clean TiN(100) versus NH2/NH-terminated amorphous Si3N4 (4.3 and 4.3 nm⁻², respectively), initial uptake of tricarbonyl(trimethylenemethane)ruthenium after the inhibitor benzotriazole (100 Pa; a layer with a one-molecule gap in each cell wherever it stays), precursor supplied at 10 Pa
functional: transition-state theory on rev-vdW-DF2//r²SCAN+rVV10 (no better than guessing on published processes)
remark: this method missed its lab check on sticking probabilities; first steps on ideal surfaces, not a film's selectivity; one patch of a glass that a learned potential made; the limits are for a further step that takes 1 s or no time; the slab has a lower form; this approach missed its lab check on selectivity; uptake on Si3N4 is rough; uptake on TiN(100) is rough
lower limit of log10 of the uptake rate on TiN(100) over that on Si3N4 (150 °C): -27.4
lower limit of log10 of the uptake rate on TiN(100) over that on Si3N4 (250 °C): -22.8
lower limit of log10 of the uptake rate on TiN(100) over that on Si3N4 (350 °C): -21.0
upper limit of log10 of the uptake rate on TiN(100) over that on Si3N4 (150 °C): -21.7
upper limit of log10 of the uptake rate on TiN(100) over that on Si3N4 (250 °C): -18.2
upper limit of log10 of the uptake rate on TiN(100) over that on Si3N4 (350 °C): -15.4